w-aluminium nitride, Ti–H complex (Ti_{Al}–H_{i}), charge +1, spin 1/2, about Cs symmetry, nucleus: Ti with 4 N at 1.94 to 2.14 Å, part of the defect and with the most spin by PBEsol on HSE06 geometries (remark: transition-metal guests' couplings missed their lab check; this charge is never the stable one; much of the isotropic part may be the PAW potential's error; the orbital term is left out, and may be large) -> A_iso(⁴⁷Ti) 30.6 MHz
rutile TiO2 (space group P42/mnm), Os on Ti's site, charge +3, spin 1/2, about D2h symmetry, nucleus: Ti with 6 O at 1.91 to 2.09 Å, 3.64 Å from the atom with the most spin, mean of 4 alike by r2SCAN on HSE06 geometries (remark: hardly checked against measurements for such a metal; in a test radical the isotropic part was over 25% off the all-electron value) -> A_iso(⁴⁷Ti) -3.44 MHz, axial component of the ⁴⁷Ti hyperfine tensor, (A∥ − a_iso)/2 -0.43 MHz
ordered Hf0.5Zr0.5O2 (space group No. 7), Ti–Y complex (Ti_{Hf}–Y_{Zr}), polar orthorhombic phase, Hf and Zr in alternate (001) planes, charge 0, spin 1/2, about C1 symmetry, nucleus: Ti with 7 O at 1.93 to 2.29 Å, part of the defect, 2.03 Å from the atom with the most spin by r2SCAN on HSE06 geometries (remark: transition-metal guests' couplings missed their lab check; a lower, rearranged state exists; much of the isotropic part may be the PAW potential's error; the orbital term is left out, and may be large; in a test radical the isotropic part was over 25% off the all-electron value) -> A_iso(⁴⁷Ti) 6.37 MHz
magnesia (space group No. 225), Ti substituting for Mg (Ti_{Mg}), charge 0, spin 1, about C2h symmetry, nucleus: Ti with 6 O at 2.14 to 2.19 Å, part of the defect and with the most spin by DD-PBE0 on HSE06 geometries (remark: transition-metal guests' couplings missed their lab check; much of the isotropic part may be the PAW potential's error; the orbital term is left out, and may be large) -> A_iso(⁴⁷Ti) 41.2 MHz
antiferrodistortive strontium titanium oxide, Mo substituting for Ti (Mo_{Ti}), charge 0, spin 1, about C4h symmetry, nucleus: Ti with 6 O at 1.93 to 2.00 Å, 3.93 Å from the atom with the most spin, mean of 4 alike by r2SCAN on HSE06 geometries (remark: hardly checked against measurements for such a metal; much of the isotropic part may be the PAW potential's error; some of the distortion may be the host's own; the orbital term is left out, and may be large; in a test radical the isotropic part was over 25% off the all-electron value) -> A_iso(⁴⁷Ti) 0.86 MHz
4H-carborundum, Cl–Ti complex (Cl_{C}–Ti_{Si}), 4H polytype, charge 0, spin 1/2, on the quasi-cubic site of C and the quasi-cubic site of Si, about Cs symmetry, nucleus: Ti with 4 C at 1.96 to 2.39 Å, 1 Cl at 2.41 Å and 1 Si at 2.64 Å, part of the defect and with the most spin by DD-PBE0 on HSE06 geometries (remark: transition-metal guests' couplings missed their lab check; the ground state is unsure; much of the isotropic part may be the PAW potential's error; the orbital term is left out, and may be large) -> A_iso(⁴⁷Ti) 31.7 MHz
hafnium orthosilicate (space group No. 141), P–Ti complex (P_{Si}–Ti_{Hf}), charge -3, spin 1, about C1 symmetry, nucleus: Ti with 7 O at 2.10 to 2.44 Å, part of the defect and with the most spin by DD-PBE0 on HSE06 geometries (remark: transition-metal guests' couplings missed their lab check; much of the isotropic part may be the PAW potential's error; the orbital term is left out, and may be large) -> A_iso(⁴⁷Ti) 41.6 MHz
monoclinic hafnium dioxide, Sn–Ti complex (Sn_{Hf}–Ti_{Hf}), charge +1, spin 1/2, about C1 symmetry, nucleus: Ti with 7 O at 1.89 to 2.24 Å, part of the defect, 2.06 Å from the atom with the most spin by HSE (remark: transition-metal guests' couplings missed their lab check; much of the isotropic part may be the PAW potential's error; the orbital term is left out, and may be large) -> A_iso(⁴⁷Ti) 3.36 MHz
monoclinic gallia, Li–Ti complex (Li_{Ga}–Ti_{Ga}), charge 0, spin 1/2, on the Ga site with 4 O at a mean 1.84 Å and the Ga site with 6 O at a mean 2.00 Å, about C1 symmetry, nucleus: Ti with 6 O at 1.75 to 2.21 Å, part of the defect, 4.52 Å from the atom with the most spin by r2SCAN on HSE06 geometries (remark: transition-metal guests' couplings missed their lab check; in a test radical the isotropic part was over 25% off the all-electron value) -> A_iso(⁴⁷Ti) -0.16 MHz, axial component of the ⁴⁷Ti hyperfine tensor, (A∥ − a_iso)/2 -0.05 MHz
diamond-cubic Ge (space group Fd-3m), interstitial Ti, at the measured lattice, charge +1, spin 3/2, about Td symmetry, nucleus: Ti with 10 Ge at 2.57 to 2.88 Å, part of the defect and with the most spin by r2SCAN on HSE06 geometries (remark: transition-metal guests' couplings missed their lab check; much of the isotropic part may be the PAW potential's error; the orbital term is left out, and may be large; in a test radical the isotropic part was over 25% off the all-electron value) -> A_iso(⁴⁷Ti) 0.42 MHz